Simulation summary

Q: What does DFT-LDA give for Fe₂PCl in P4mm, No. 99 (remark: doubtful)?
A: The ΔHf is -0.25 eV atom⁻¹.

Task: estimate the PBE+D3(BJ) result for SrAlInS₄ in Ama2, No. 40 (remark: doubtful: it includes the strain energy of another functional's geometry).
Answer: ΔHf -1.36 eV atom⁻¹

Task: estimate the PET-OMat-S (machine-learned potential) result for AuIn₂Sn₂ in Aea2, No. 41.
Answer: ΔHf -0.12 eV atom⁻¹

Q: What does GGA-PBE give for Cu₁₂Sn₂SiGe in Fmm2, No. 42?
A: The ΔHf is 0.00 eV atom⁻¹.

Task: estimate the GGA-PBEsol result for TiSiCO₆ in P2, No. 3.
Answer: ΔHf -2.27 eV atom⁻¹

Task: estimate the GGA-PBEsol result for InNbSi₂ in R3m, No. 160.
Answer: ΔHf 0.07 eV atom⁻¹

Q: What does SCAN give for AlBPN in Pmc21 (remark: doubtful: it includes the strain energy of another functional's geometry)?
A: The ΔHf is -0.70 eV atom⁻¹.

Q: What does GGA-PBE give for AlInO₃ in R32, No. 155 (remark: doubtful: it includes the strain energy of another functional's geometry)?
A: The ΔHf is -2.14 eV atom⁻¹.

Q: What does GGA-PBE give for ordered GeS₀.₅Se₀.₅ in P2₁/m, No. 11 (remark: doubtful: it includes the strain energy of another functional's geometry)?
A: The ΔHf is -0.25 eV atom⁻¹.

Task: estimate the GGA-PBE result for LaAlTa2O8 in Cm.
Answer: ΔHf -2.92 eV atom⁻¹

Task: estimate the GGA-PBE result for platinum dibismuthide in I4/mmm, No. 139.
Answer: ΔHf -0.11 eV atom⁻¹

Task: estimate the PET-OMAD-S (machine-learned potential) result for NbMoW₂Se₈ in Pmm2, No. 25 (remark: doubtful: it includes the strain energy of another functional's geometry).
Answer: ΔHf -0.70 eV atom⁻¹

Task: estimate the PET-OMAD-S (machine-learned potential) result for Hf₄C₃N in Pm3̄m, No. 221.
Answer: ΔHf -1.31 eV atom⁻¹

Q: What does SevenNet-0 (machine-learned potential) give for RuCuAl₄ in P4/nmm, No. 129?
A: The ΔHf is -0.30 eV atom⁻¹.

Task: estimate the MACE-MPA-0+D3(BJ) (machine-learned potential) result for In4Se3S in Cm.
Answer: ΔHf -0.53 eV atom⁻¹

Task: estimate the r²SCAN result for Bi6Sb2AsPO8Cl2 in P1 (remark: doubtful: it includes the strain energy of another functional's geometry).
Answer: ΔHf -1.05 eV atom⁻¹

Q: What does PET-OMat-S (machine-learned potential) give for CsKNaAlH6 in F-43m?
A: The ΔHf is -0.25 eV atom⁻¹.

Q: What does WC give for niobium diantimonide in C2/m, No. 12 (remark: doubtful: it includes the strain energy of another functional's geometry)?
A: The ΔHf is -0.27 eV atom⁻¹.

Q: What does PBE+D3(BJ) give for In₆Ga₂Se₅S₃ in P3m1, No. 156?
A: The ΔHf is -0.52 eV atom⁻¹.

Task: estimate the r²SCAN result for 6H-perovskite LiBa₃Ru₂O₉ (remark: not the ground state; doubtful: it includes the strain energy of another functional's geometry).
Answer: ΔHf -2.15 eV atom⁻¹

Q: What does PBE+D3(BJ) give for a two-dimensional (2D) nanosheet of ordered AlSe₀.₅S₀.₅ in R3m, No. 160 (1 layer thick)?
A: The ΔHf is -0.73 eV atom⁻¹.

Task: estimate the optB88-vdW result for In₂GaAl₃Sb₅As in Cm, No. 8.
Answer: ΔHf -0.23 eV atom⁻¹

Task: estimate the GGA-PBE result for Co₆NiPtSi₈ in R3, No. 146.
Answer: ΔHf -0.54 eV atom⁻¹

Task: estimate the PET-OMAD-S (machine-learned potential) result for ordered Ge₀.₇₅Si₀.₂₅ in Cm, No. 8.
Answer: ΔHf 0.01 eV atom⁻¹

Task: estimate the r²SCAN result for Zn₃SO₂ in Cmc2₁, No. 36.
Answer: ΔHf -1.39 eV atom⁻¹

Q: What does GGA-PBE give for In₂GaAl₃P₆ in P31m, No. 157?
A: The ΔHf is -0.44 eV atom⁻¹.

Q: What does r²SCAN give for Ta₂WMoSi₈ in Cmm2, No. 35?
A: The ΔHf is -0.37 eV atom⁻¹.

Q: What does GGA-PBEsol give for CsSnICl₂ in P4/mmm, No. 123?
A: The ΔHf is -1.34 eV atom⁻¹.

Task: estimate the MS2 result for Cd2Zn2S3Te in P3m1 (remark: doubtful: it includes the strain energy of another functional's geometry).
Answer: ΔHf -0.55 eV atom⁻¹

Task: estimate the PET-OMAD-S (machine-learned potential) result for IrSbS in Pmn2₁, No. 31.
Answer: ΔHf -0.48 eV atom⁻¹

Q: What does PET-OMat-S+D3(BJ) (machine-learned potential) give for a two-dimensional (2D) nanosheet of Pt₃SSe₅ in P31m, No. 157 (1 layer thick)?
A: The ΔHf is -0.24 eV atom⁻¹.

Q: What does r²SCAN give for Fe₄NiPd₃B₈ in Cm, No. 8?
A: The ΔHf is -0.08 eV atom⁻¹.